Simulation summary

crystal & symmetry & case & method & remark & result \\
\hline
monoclinic O8PtS2 & C2/m & electrons as charge carriers & r²SCAN + SOC & - & thermoelectric power at 600 K and a carrier density of 1e+18 cm⁻³ -741 μV K⁻¹; thermoelectric power at 600 K and a carrier density of 1e+19 cm⁻³ -543 μV K⁻¹; thermoelectric power at 600 K and a carrier density of 1e+20 cm⁻³ -346 μV K⁻¹; thermoelectric power at 600 K and a carrier density of 1e+21 cm⁻³ -159 μV K⁻¹ \\
tetragonal ordered Ge0.25Si0.75 & P-4m2 & holes & r²SCAN + SOC & The undoped crystal's own electrons and holes change the coefficient by 10 μV/K or more up to 10¹⁸ per cm³ at 600 K and up to 10¹⁹ at 900 K, and the second set's often at heavier doping and lower temperature too. Those values hang on the gap, and on giving electrons and holes the same relaxation time. r2SCAN usually makes a gap too narrow. HSE06 gives these bands a gap of 0.89 eV & thermoelectric power at 600 K and a carrier density of 1e+18 cm⁻³ 540 μV K⁻¹; thermoelectric power at 600 K and a carrier density of 1e+19 cm⁻³ 382 μV K⁻¹; thermoelectric power at 600 K and a carrier density of 1e+20 cm⁻³ 200 μV K⁻¹; thermoelectric power at 600 K and a carrier density of 1e+21 cm⁻³ 63 μV K⁻¹ \\
monoclinic O5PSb & C2/c & holes & HSE06 + SOC & - & thermoelectric power at 600 K and a carrier density of 1e+18 cm⁻³ 814 μV K⁻¹; thermoelectric power at 600 K and a carrier density of 1e+19 cm⁻³ 615 μV K⁻¹; thermoelectric power at 600 K and a carrier density of 1e+20 cm⁻³ 418 μV K⁻¹; thermoelectric power at 600 K and a carrier density of 1e+21 cm⁻³ 226 μV K⁻¹ \\
orthorhombic AgLaS2SeSr & Cmcm & electrons as charge carriers & r²SCAN + SOC & - & thermoelectric power at 600 K and a carrier density of 1e+18 cm⁻³ -609 μV K⁻¹; thermoelectric power at 600 K and a carrier density of 1e+19 cm⁻³ -411 μV K⁻¹; thermoelectric power at 600 K and a carrier density of 1e+20 cm⁻³ -218 μV K⁻¹; thermoelectric power at 600 K and a carrier density of 1e+21 cm⁻³ -67 μV K⁻¹ \\
tetragonal Sr5Ge3 (strontium germanide) & I4/mcm & holes & r²SCAN + SOC & The undoped crystal's own electrons and holes change the coefficient by 10 μV/K or more up to 10²¹ per cm³ at 300 K, up to 10²¹ at 600 K and up to 10²¹ at 900 K, and the second set's often at heavier doping and lower temperature too. Those values, of which some even have their sign reversed, hang on the overlap, and on giving electrons and holes the same relaxation time. r2SCAN can close a real gap. HSE06 gives these bands no gap & thermoelectric power at 600 K and a carrier density of 1e+18 cm⁻³ 8 μV K⁻¹; thermoelectric power at 600 K and a carrier density of 1e+19 cm⁻³ 8 μV K⁻¹; thermoelectric power at 600 K and a carrier density of 1e+20 cm⁻³ 12 μV K⁻¹; thermoelectric power at 600 K and a carrier density of 1e+21 cm⁻³ 21 μV K⁻¹ \\
orthorhombic Rb-Li-Al-Bi compound Rb2LiAlBi2 & Ibam & electrons as charge carriers & r²SCAN + SOC & The undoped crystal's own electrons and holes change the coefficient by 10 μV/K or more up to 10¹⁸ per cm³ at 600 K and up to 10¹⁹ at 900 K, and the second set's often at heavier doping and lower temperature too. Those values hang on the gap, and on giving electrons and holes the same relaxation time. r2SCAN usually makes a gap too narrow. HSE06 gives these bands a gap of 0.55 eV & thermoelectric power at 600 K and a carrier density of 1e+18 cm⁻³ -495 μV K⁻¹; thermoelectric power at 600 K and a carrier density of 1e+19 cm⁻³ -342 μV K⁻¹; thermoelectric power at 600 K and a carrier density of 1e+20 cm⁻³ -245 μV K⁻¹; thermoelectric power at 600 K and a carrier density of 1e+21 cm⁻³ -124 μV K⁻¹ \\
orthorhombic MgPd2PtO6 (magnesium palladium platinum oxide) & Cmmm & holes & r²SCAN + SOC & The undoped crystal's own electrons and holes change the coefficient by 10 μV/K or more up to 10²⁰ per cm³ at 300 K, up to 10²⁰ at 600 K and up to 10²¹ at 900 K, and the second set's often at heavier doping and lower temperature too. Those values hang on the gap, and on giving electrons and holes the same relaxation time. r2SCAN usually makes a gap too narrow. HSE06 gives these bands a gap of 0.32 eV & thermoelectric power at 600 K and a carrier density of 1e+18 cm⁻³ 98 μV K⁻¹; thermoelectric power at 600 K and a carrier density of 1e+19 cm⁻³ 100 μV K⁻¹; thermoelectric power at 600 K and a carrier density of 1e+20 cm⁻³ 117 μV K⁻¹; thermoelectric power at 600 K and a carrier density of 1e+21 cm⁻³ 104 μV K⁻¹ \\
insoluble anhydrite (CaO4S) & - & holes & HSE06 + SOC & - & thermoelectric power at 600 K and a carrier density of 1e+18 cm⁻³ 812 μV K⁻¹; thermoelectric power at 600 K and a carrier density of 1e+19 cm⁻³ 614 μV K⁻¹; thermoelectric power at 600 K and a carrier density of 1e+20 cm⁻³ 416 μV K⁻¹; thermoelectric power at 600 K and a carrier density of 1e+21 cm⁻³ 226 μV K⁻¹ \\
rhombohedral Ga2O7Sb2Sr & R32 & electrons as charge carriers & r²SCAN + SOC & - & thermoelectric power at 600 K and a carrier density of 1e+18 cm⁻³ -672 μV K⁻¹; thermoelectric power at 600 K and a carrier density of 1e+19 cm⁻³ -474 μV K⁻¹; thermoelectric power at 600 K and a carrier density of 1e+20 cm⁻³ -275 μV K⁻¹; thermoelectric power at 600 K and a carrier density of 1e+21 cm⁻³ -86 μV K⁻¹ \\
Cu2HgSnTe2S2 & C2 & electrons & HSE06 + SOC & - & thermoelectric power at 600 K and a carrier density of 1e+18 cm⁻³ -296 μV K⁻¹; thermoelectric power at 600 K and a carrier density of 1e+19 cm⁻³ -148 μV K⁻¹; thermoelectric power at 600 K and a carrier density of 1e+20 cm⁻³ -96 μV K⁻¹ \\
alpha-Sn & Fd-3m & holes & HSE06 + SOC & - & thermoelectric power at 600 K and a carrier density of 1e+18 cm⁻³ -126 μV K⁻¹; thermoelectric power at 600 K and a carrier density of 1e+19 cm⁻³ -36 μV K⁻¹; thermoelectric power at 600 K and a carrier density of 1e+20 cm⁻³ 106 μV K⁻¹ \\
tetragonal ordered SrSe0.5S0.5 & P4/mmm & holes & HSE06 + SOC & - & thermoelectric power at 600 K and a carrier density of 1e+18 cm⁻³ 602 μV K⁻¹; thermoelectric power at 600 K and a carrier density of 1e+19 cm⁻³ 405 μV K⁻¹; thermoelectric power at 600 K and a carrier density of 1e+20 cm⁻³ 218 μV K⁻¹; thermoelectric power at 600 K and a carrier density of 1e+21 cm⁻³ 90 μV K⁻¹ \\
tetragonal LaN4PZn2 & I-42m & electrons as charge carriers & HSE06 + SOC & - & thermoelectric power at 600 K and a carrier density of 1e+18 cm⁻³ -444 μV K⁻¹; thermoelectric power at 600 K and a carrier density of 1e+19 cm⁻³ -251 μV K⁻¹; thermoelectric power at 600 K and a carrier density of 1e+20 cm⁻³ -97 μV K⁻¹ \\
rhombohedral Bi2S3Sb2 & R-3m & electrons as charge carriers & HSE06 + SOC & - & thermoelectric power at 600 K and a carrier density of 1e+18 cm⁻³ -45 μV K⁻¹; thermoelectric power at 600 K and a carrier density of 1e+19 cm⁻³ -194 μV K⁻¹; thermoelectric power at 600 K and a carrier density of 1e+20 cm⁻³ -181 μV K⁻¹; thermoelectric power at 600 K and a carrier density of 1e+21 cm⁻³ -72 μV K⁻¹ \\
MoSi2-type Al2Os & - & electrons as charge carriers & HSE06 + SOC & - & thermoelectric power at 600 K and a carrier density of 1e+18 cm⁻³ -691 μV K⁻¹; thermoelectric power at 600 K and a carrier density of 1e+19 cm⁻³ -494 μV K⁻¹; thermoelectric power at 600 K and a carrier density of 1e+20 cm⁻³ -302 μV K⁻¹; thermoelectric power at 600 K and a carrier density of 1e+21 cm⁻³ -141 μV K⁻¹ \\
monoclinic Ca2Nb2O7 & - & holes & HSE06 + SOC & The holes are so heavy that they may hop rather than move in bands, which the calculation assumes & thermoelectric power at 600 K and a carrier density of 1e+18 cm⁻³ 784 μV K⁻¹; thermoelectric power at 600 K and a carrier density of 1e+19 cm⁻³ 586 μV K⁻¹; thermoelectric power at 600 K and a carrier density of 1e+20 cm⁻³ 388 μV K⁻¹; thermoelectric power at 600 K and a carrier density of 1e+21 cm⁻³ 190 μV K⁻¹ \\